Simulation summary

CsInCl3 [Fm-3m] was studied in DFT (PBEsol), where its lowest optical phonon at the zone centre (negative if imaginary) equals -28.93 cm⁻¹.
Within r²SCAN+D3(BJ), Hf2H4SeS3 [Cm] is found to have a formation energy of -1.06 eV/atom.
RbICl2 [R-3m] was studied in PET-MAD-S 1.6 (machine-learned potential), where its volume equals 33.7 Å³/atom.
wolframite-type GaTaO4 (+2.4% biaxial (001) strain at constant perpendicular cell length) was studied in GW (G0W0@HSE06), where its theoretical smallest direct gap equals 5.831 eV.
Within r²SCAN+D3(BJ)-ATM, KLuRuH6 [F-43m] (remark: doubtful) is found to have a hole mass (harmonic mean over directions) of 7.955 m_e.
Within SCAN, TiAg2In [Fm-3m] is found to have a density of states within about 0.2 eV of the Fermi level of 0.525 states/eV per atom and a mean Fermi velocity of 4.179 10⁵ m/s.
MgAg2SiSe4 [I-4] (on the lattice of MgAg2SiS4) was studied in WC, where its theoretical smallest direct gap equals 1.696 eV.
Within DFT (PBEsol), In5N2P2As [R3m] (remark: without LO-TO splitting) is found to have a highest zone-center phonon of 509 cm-1.
Pb3Be2S5 [R-3m] was studied in rev-vdW-DF2 (remark: doubtful: it includes the strain energy of another functional's geometry), where its formation energy equals -0.52 eV/atom.
BaCa3Sn8 [R32] was studied in rev-vdW-DF2 (remark: doubtful: it includes the strain energy of another functional's geometry), where its formation energy equals -0.35 eV/atom.
MgB2SeS3 [Cm] ((100) biaxial strain, ε = +0.75%) was studied in DFT (PBEsol), where its energy relative to the unstrained cell equals 0.678 meV/atom and its mean in-plane stress, positive in tension equals 0.823 GPa.
ZrSi2 [Cmmm] was studied in DFT (r2SCAN), where its density of states within about 0.2 eV of the Fermi level equals 0.295 states/eV per atom, its Drude plasma energy (mean over directions) equals 3.739 eV, its resistivity times mean free path, ρλ (mean over directions) equals 21.79 10⁻¹⁶ Ω m² and its energy relative to the Cmcm structure equals 102.3 meV/atom.
Sc3ZnAl2 [P4/mmm] ((110) biaxial strain, ε = +1.5%) was studied in DFT (LDA), where its volume equals 18.3 Å³/atom.
YTeI [P4/nmm] was studied in PET-OMat-S+D3(BJ) (machine-learned potential) (remark: without LO-TO splitting), where its highest zone-center phonon equals 170 cm-1.
K2Li4BiSb [Pmm2] (uniaxial [001] strain of -2.25%) was studied in DFT (PBEsol), where its volume equals 27.3 Å³/atom.
Within DFT (r2SCAN), CaAgZnSi2 [I-4m2] (+3% biaxial (001) strain at constant perpendicular cell length) is found to have a lowest optical phonon at the zone centre (negative if imaginary) of 72.91 cm⁻¹.
Y2RuNiZn [Imm2] ((001) biaxial strain, ε = +2%) was studied in DFT (r2SCAN), where its lowest optical phonon at the zone centre (negative if imaginary) equals 82.40 cm⁻¹.
Within DFT (PBEsol), Cs2MgGeCl6 [Fm-3m] (in the Cs2CdGeCl6 lattice) (remark: without LO-TO splitting) is found to have a highest zone-center phonon of 249 cm-1.
Pb3SnSe4 [R-3m] ((0001) biaxial strain, ε = -3%) was studied in DFT (LDA), where its energy relative to the unstrained cell equals 13.38 meV/atom and its mean in-plane stress, positive in tension equals -2.637 GPa.
PdAuZn [I4mm] ((001) biaxial strain, ε = +1.5%) was studied in hybrid DFT (HSE06), where its density of states within about 0.2 eV of the Fermi level equals 0.286 states/eV per atom, its mean Fermi velocity equals 9.972 10⁵ m/s, its energy relative to the unstrained cell equals 2.145 meV/atom and its mean in-plane stress, positive in tension equals 1.436 GPa.
Within HSEsol+SOC, La2PdZnAs2O2 [P-4m2] is found to have a density of states within about 0.2 eV of the Fermi level of 0.323 states/eV per atom.
NaCuSe [P6_3/mmc] was studied in DFT (r2SCAN), where its formation energy equals -0.75 eV/atom.
ZrPdAl [P6_3/mmc] (in the ZrNiAl lattice) was studied in DFT (r2SCAN), where its mean distance to the nearest neighbour equals 2.632 Å and its mean distance from the Pd site to its 11 nearest neighbours equals 2.793 Å.
Ga2Al2P3Sb [R3m] (shear strain of +2.25% between the [0001] and [1-100] directions) was studied in DFT (PBEsol), where its energy relative to the unstrained cell equals 1.218 meV/atom and its shear stress equals 0.787 GPa.